When the (010) face of SnZnO2 in Pm (8.5 Å thick layer) is calculated with PBEsol, the surface energy is 0.62 J/m². We ran HISS on the (0001) face of Ti6Bi2N in P-3m1 (19.2 Å thick layer) and found that its work function is 4.01 eV. When the (10-11) face of BaMg2P2O8 in P-3 (12.0 Å thick layer) is calculated with SevenNet-0 (machine-learned potential), the surface energy is 0.45 J/m². When TaHf2S4TeSe in Cm is calculated with r²SCAN+D3(BJ), the density of states within about 0.4 eV of the Fermi level is 0.446 states/eV per atom and the energy of mixing from TaHf2S4Se2 and TaHf2S4Te2 in the Cm structure is -1.809 meV/atom. When the (100) face of YAgS2 in C2 (16.6 Å thick layer) is calculated with r2SCAN, the ionization potential is 6.23 eV. We ran PBEsol on Mn3FePt2Al6 in I4mm and found that its volume is 12.7 Å³ per atom. When a 2D sheet of HfSSe in P21/m (number of layers: 2) is calculated with HSEsol, the electron affinity is 4.99 eV. When the (101) face of MoSi2-type Au2Al (15.6 Å thick layer) is calculated with r2SCAN, the density of states within about 0.2 eV of the Fermi level is 0.220 states/eV per atom. When silicon-site tin (site 5 of 8) in GeSi4C2 in Cm (site fraction 1/24) is calculated with PET-MAD-S 1.6 (machine-learned potential), the substitution energy is 1.95 eV. When tin-site ruthenium in ilmenite CdSnO3 (site fraction 1/8) is calculated with r²SCAN+rVV10, the net spin moment of the cell is 2.074 μB and the largest spin moment on one atom is 1.588 μB. When NpIrSn in P-62m is calculated with PBEsol, the density of states within about 0.4 eV of the Fermi level is 2.125 states/eV per atom, the spin polarisation near the Fermi level is 82.43 % and the largest spin moment on one atom is 3.249 μB. When a neutral sulfur vacancy (site 2 of 4) in Nb6InS8 in P3 (supercell size: 30 atoms, reference: pure elements) is calculated with r2SCAN, the defect formation energy is 3.50 eV. When the (110) face of CaYPt2 in P4/mmm (12.2 Å thick layer) is calculated with r2SCAN, the work function is 3.12 eV. We ran BEEF-vdW on the (100) face of Sr2CuO2ClI in I4mm (5.9 Å thick layer) and found that its density of states within about 0.2 eV of the Fermi level is 0.498 states/eV per atom. When the (11-20) face of BaPdP in P-6m2 (10.4 Å thick layer) is calculated with LDA, the work function is 3.38 eV. We ran HSE06 on Hf3C2 in R-3m (remark: doubtful: it includes the strain energy of another functional's geometry) and found that its energy of formation is -0.89 eV per atom. When a neutral aluminum-on-yttrium antisite defect in YAlO3 in R-3c (supercell size: 40 atoms, reference: pure elements) is calculated with revTPSS (remark: doubtful: it includes the strain energy of another functional's geometry), the defect formation energy is 3.43 eV. When vacancy-ordered double perovskite Rb2HfCl6 in Fm-3m is calculated with r²SCAN+rVV10, the volume is 28.0 Å³ per atom. When SrAu2AlSn in P4/nmm is calculated with r2SCAN, the volume is 23.1 Å³ per atom. We ran PBEsol on the (100) face of FeSb2O6 in P42/mnm (4.7 Å thick layer) (remark: doubtful: the result may have an error that comes from the set-up or the analysis) and found that its largest spin moment on one atom is 3.438 μB. When a neutral Zn vacancy (site 3 of 3) in MgHg2Zn3Te6 in P3m1 (48-atom cell, from the pure elements) is calculated with r²SCAN+SOC (remark: doubtful: it includes the strain energy of another functional's geometry), the defect formation energy is 2.06 eV. We ran PBEsol on a neutral iridium vacancy in CaRuIrSi2 in I-4m2 (25-atom supercell) and found that its density of states within about 0.4 eV of the Fermi level is 0.491 states/eV per atom. When ordered CdAl0.25Ga0.75BiTe in R3m is calculated with r2SCAN, the energy of mixing from CdGaBiTe and CdAlBiTe in the R3m structure is 0.883 meV/atom. When a neutral Pt-on-Si antisite in CaPt4Si2 in P42/mnm (28-atom cell) is calculated with PBEsol, the density of states within about 0.4 eV of the Fermi level is 0.419 states/eV per atom.